Task: estimate the HSE06 result for InAlGa3BP6 (space group Cm, monoclinic).
Answer: calculated band gap 1.46 eV

Task: estimate the MVS result for Zn(Ni) (site 2 of 2) in alpha-NiMoO4 (1 of 4 replaced).
Answer: net spin moment of the cell 6 μB and largest spin moment on one atom 1.667 μB

Q: What does PBEsol give for the (110) surface plane of Mg2Rh (space group I4/mmm, tetragonal) (6.7 Å thick film)?
A: The density of states within about 0.2 eV of the Fermi level is 0.489 states/eV per atom.

Task: estimate the LDA result for a neutral H interstitial in RbBe2F5 (space group C2) (32-atom cell).
Answer: net spin moment of the cell 1 μB and largest spin moment on one atom 0.243 μB